r2SCAN+SOC predicts that the (001) surface of Zr2Ti2N3 (C2/m) (5.1 Å film) has a work function of 3.73 eV. SOGGA predicts that SSe2Te2Zn5 (Cm) (remark: doubtful: it includes the strain energy of another functional's geometry) has a formation energy of -0.51 eV per atom. HSE06 gives the (100) surface of Al6AsSb5 (C2) (19.3 Å film) a calculated smallest direct gap of 1.213 eV. r2SCAN gives Ir at the Rh position in In2Pt5Rh (Pbam) (1 in 4) a density of states within about 0.4 eV of the Fermi level of 0.732 states/eV per atom. rev-vdW-DF2 predicts that the (100) surface of Pd2SnTi (I4/mmm) (4.3 Å film) (remark: doubtful: it includes the strain energy of another functional's geometry) has a surface energy of 1.41 J/m². GFN1-xTB (tight binding) gives Ge6SbSi9 (P1) (middle pair) (remark: doubtful: the cell, or its vacuum, may be too small for this result) an interaction energy of the pair (negative for attraction) of 0.447 eV. HSE06 gives a neutral Ga interstitial in Ga4NAs3 (Amm2) (32-atom cell) a density of states within about 0.4 eV of the Fermi level of 0.075 states/eV per atom. r2SCAN+D3(BJ) gives Sb at the Ti position in HfSe4Ti (P2/m) (1 in 4) a density of states within about 0.4 eV of the Fermi level of 0.233 states/eV per atom. SOGGA gives Si at the As position (site 1 of 2) in As5In8N3 (I-4m2) (1 in 10) a density of states within about 0.4 eV of the Fermi level of 0.248 states/eV per atom. HSE06 gives the (110) surface of Ga2NP (Pmc21) (15.2 Å film) a mean distance to the nearest neighbour of 2.030 Å, a distance between the film's outermost nuclei of 14.01 Å and a shortest distance between two atoms of 1.815 Å. HSE06 predicts that Ca2SeSiTe3 (Amm2) has a calculated band gap of 0.00 eV. PBEsol gives a (001) film of Ag4Cu (about 9 Å thick ({111} on the underlying cubic axes), with Au for the outermost Ag) a density of states within about 0.2 eV of the Fermi level of 0.303 states/eV per atom. r2SCAN predicts that Te substituting for I in SrHOI (P63mc) (1 in 8) has a substitution energy of 2.34 eV. r2SCAN gives GeMg2O6Si (P1) a lattice constant a of 2.887 Å, a lattice constant b of 5.834 Å and a lattice constant c of 6.645 Å. WC gives the (010) surface of GeSiTi (Fdd2) (8.6 Å film) a density of states within about 0.2 eV of the Fermi level of 0.722 states/eV per atom. SevenNet-0+D3(BJ) (machine-learned potential) gives Bi4Ni2Pt2Ti3 (C2) a bulk modulus of 102 GPa. PBEsol predicts that BaPbTiNbO6 (I4/mmm) has a volume of 12.8 Å³ per atom. PBEsol gives a neutral Sc antisite on the In site in In3Ru2Sc3 (P31m) (24-atom cell) a density of states within about 0.4 eV of the Fermi level of 0.694 states/eV per atom. HSE06 gives Al2As6In5P (Imm2) a calculated widest gap near the Fermi level of 1.024 eV and a calculated gap between filled and empty levels of 1.024 eV. HSE06 gives the (11-20) surface of Cd2HgZn2Se5 (R3m) (6.3 Å film) a surface energy of 0.29 J/m². r2SCAN+rVV10 predicts that the (110) surface of GaMgNiRu (F-43m) (10.5 Å film) (remark: doubtful) has a density of states within about 0.2 eV of the Fermi level of 0.607 states/eV per atom. HSE06+D3(BJ) predicts that a neutral W monovacancy (site 2 of 2) in S8TaVW2 (P3m1) (36-atom cell, from the pure elements) (remark: doubtful: it includes the strain energy of another functional's geometry) has a formation energy of 6.27 eV. PBEsol gives Ge6S2SeSn4Te7 (Pm) a formation energy of -0.21 eV per atom. PET-OMat-S (machine-learned potential) gives WCoNi2 (I4/mmm) a formation energy of -0.07 eV per atom.